DFT results

Compound; Space group; Theory; Colour CIELAB (L*); Colour CIELAB (a*); Colour CIELAB (b*); Colour CIELAB (C*)
Rh2IrInB; P4/mmm; r2SCAN; 82; -1; 7; 7
ZrTiCSb; P-6m2; r2SCAN; 78; 1; 13; 13
Mg3Rh2Au; P4/mmm; r2SCAN; 84; 1; 5; 5
SrRhO2; Cmcm; r2SCAN; 58; 6; 21; 22
ScNiIrGa; I-4m2; r2SCAN; 75; 4; 4; 6
Sc4ZrCo; P4/mmm; r2SCAN; 75; 1; 2; 2
TiNbRu2; P4/mmm; r2SCAN; 81; 0.00; -3; 3
LaMg2Au2Zn2; R-3m; r2SCAN; 78; 2; 5; 6
ordered CaGe0.5Si0.5; Amm2; r2SCAN; 70; -5; -4; 6
Mg2Ag6Zn; P42/mnm; r2SCAN; 90; 7; 10; 12
Sr2Ag5Al3; Ibam; r2SCAN; 85; 0.00; 3; 3
Hf2CuAl; P4/mmm; r2SCAN; 80; 3; 5; 6
CaLaCuAl7; P4mm; r2SCAN; 83; 0.00; 0.00; 0.00
CrNiAl2; P4/mmm; r2SCAN; 77; -1; 5; 5
Ir8Pd; I4/mmm; r2SCAN; 90; 1; 1; 1
Rh2ZnSn; P4/mmm; r2SCAN; 74; 5; -1; 5
Mg5Pt; P-62m; r2SCAN; 88; -3; 0.00; 3
Ta3V8W; P3m1; r2SCAN; 83; -1; 0.00; 1
Zn4Al3; P-1; r2SCAN; 89; 1; -8; 8
Ni3Cu2Zn2; C2/m; r2SCAN; 83; 0.00; 5; 5
Nd2Zn5Pb; Cmcm; r2SCAN; 77; 0.00; -5; 5
Co7Ru; Fm-3m; r2SCAN; 84; -2; 4; 4
Ca2RuZn6; P-3m1; r2SCAN; 84; 1; 0.00; 1
HfRhIr; P6_3/mmc; r2SCAN; 75; 3; -6; 7
La2PdPt3Al2; P3m1; r2SCAN; 71; 11; -1; 11
Ta4C2SbP; P-6m2; r2SCAN; 79; 0.00; 2; 2
Mg3RhAl3Ge2; P-62m; r2SCAN; 78; 1; 4; 4
Er2Ni2In; Cmmm; r2SCAN; 78; 3; 4; 5
SrYMgIn; F-43m; r2SCAN; 80; 1; -1; 1
Sr2Pt3AgSi4; P-4m2; r2SCAN; 81; -1; 13; 13
Ni6ZnAl; P4/mmm; r2SCAN; 85; -1; 3; 4
MgSc8S4; I4/m; r2SCAN; 72; -2; 4; 5